Calculated properties

cubic Cu3Co (Pm-3m) by MEAM (force field) → polycrystalline transverse sound velocity 2.705 km s⁻¹, θ_D^el 396.0 K
hexagonal BeNaAs (P6_3/mmc), (11-20)-oriented surface, 5.7 Å film by HSEsol → ionization potential 4.95 eV
monoclinic Mo2W2Se7Te (Pm) by MACE-MPA-0+D3(BJ) (machine-learned potential) → Voigt–Reuss–Hill shear modulus 31.55 GPa, VRH-averaged elastic modulus E 79.45 GPa, ν_H 0.259
rhombohedral BiSbSeTe2 (R3m) by PET-MAD-S 1.6+D3(BJ) (machine-learned potential) → incompressibility 32 GPa
tetragonal AlGaP2 (P-4m2), Ga-site Hg (Hg_Ga), 1 in 8 by DFT (PBE) (remark: doubtful) → energy of substitution 1.96 eV
PbCrO4 (Cmmm), (010) surface, 13.4 Å film by DFT (PBEsol) → vacuum work function 5.91 eV
Pt2Hf2Se3S5, sheet by DFT (PBEsol) → average nearest-neighbour interatomic distance 2.477 angstrom, vertical height h between the lowest and highest atoms 3.159 angstrom, a 3.625 angstrom, cell parameter along the b axis 12.02 angstrom, average distance from Se to its 3 nearest neighbors 2.545 angstrom, average distance from S to its 3 nearest neighbors 2.485 angstrom
orthorhombic NiPtSi2 (Pmn2_1), Ni-site Pd (Pd_Ni), 1 in 8 by DFT (r2SCAN) → electronic density of states near the Fermi level (within about 0.4 eV) 0.276 states/eV per atom
orthorhombic Ga2In2PAs3 (Pmm2) by PET-OMat-S (machine-learned potential) → incompressibility 55 GPa
triclinic Sn2SiGeO8 (P1) by SevenNet-l3i5 (machine-learned potential) → formation energy per atom -1.73 eV per atom
rhombohedral AlInO3 (R32), neutral F interstitial (F_i), 40-atom cell by DFT (PBE) → total spin magnetic moment of the cell 1 μ_B, maximum spin magnetic moment on a single atom 0.595 μ_B
ferroelectric sodium nitrite, (100)-oriented surface, 5.3 Å film by DFT (r2SCAN) → average nearest-neighbour interatomic distance 1.543 angstrom, slab thickness d between the centres of the outermost atoms 3.494 angstrom, separation of the closest pair of atoms 1.264 angstrom